First-principles data

At the r2SCAN meta-GGA level, MnTaO$_{4}$ (P-1) (remark: without scattering by spins) shows a BTE-calculated LTC along the a axis at 300 K using r2SCAN of 8.37 W/(m K), a r2SCAN lattice thermal conductivity κ$_{L}$ in the b direction at 300 K from the phonon Boltzmann equation of 9.67 W/(m K), a lattice contribution to the c-axis thermal conductivity at 300 K from Boltzmann transport theory at the r2SCAN level of 6.12 W/(m K), a mean κ$_{lat}$ at 300 K with no phonon–isotope scattering (r2SCAN phonon BTE) of 8.19 W/(m K) and a lattice thermal conductivity along the most conductive direction at 300 K (r2SCAN) of 10.80 W/(m K).